{"compound": "sublimation Ta2(NEt2)4Cl6(s) → Ta2(NEt2)4Cl6(g)", "system": "molecular crystal, space group P-1, Z = 2 in the primitive cell", "method": "r²SCAN+rVV10//rev-vdW-DF2", "remark": "the same calculation in rev-vdW-DF2 missed its lab check on differences between like compounds", "static energy of sublimation ΔE_sub, phonons and molecular vibrations excluded [kJ/mol]": 184.3, "approximate solid-to-gas enthalpy change at 298 K (static energy change − 2RT) [kJ/mol]": 179.3}
{"compound": "solid Hf(C5H5)2(CH3Se)2 (CH3Se has SMILES C[Se-])", "system": "molecular crystal, space group P41212, 4 formula units per primitive cell", "method": "PBE0-D4//rev-vdW-DF2", "remark": "the same calculation in rev-vdW-DF2 missed its lab check on differences between like compounds", "static energy of sublimation ΔE_sub, phonons and molecular vibrations excluded [kJ/mol]": 115.6, "latent heat of sublimation at 298 K [kJ/mol]": 111.1, "change in D4 dispersion energy on sublimation (static, gas minus crystal) [kJ/mol]": 107.0}
{"compound": "solid Sn(tBu)Cl3", "system": "molecular crystal, space group P21/m, Z = 2 in the primitive cell", "method": "PBE0-D4//rev-vdW-DF2", "remark": "the same calculation in rev-vdW-DF2 missed its lab check on differences between like compounds", "static energy of sublimation ΔE_sub, phonons and molecular vibrations excluded [kJ/mol]": 78.7, "latent heat of sublimation at 298 K [kJ/mol]": 74.3, "change in D4 dispersion energy on sublimation (static, gas minus crystal) [kJ/mol]": 78.9}
{"compound": "solid Co(C15H27Si)(C6H10) (C15H27Si has SMILES Cc1c(C)c([Si](C)(C)C(C)(C)C)[c-](C)c1C, C6H10 has SMILES C=C(C)C(=C)C)", "system": "molecular crystal, space group P-1, 2 formula units per primitive cell, hypothetical packing copied from the Rh analogue", "method": "r²SCAN-D4//rev-vdW-DF2", "remark": "the same calculation in rev-vdW-DF2 missed its lab check on differences between like compounds", "static energy of sublimation ΔE_sub, phonons and molecular vibrations excluded [kJ/mol]": 111.2, "approximate solid-to-gas enthalpy change at 298 K (static energy change − 2RT) [kJ/mol]": 106.2, "change in D4 dispersion energy on sublimation (static, gas minus crystal) [kJ/mol]": 78.4}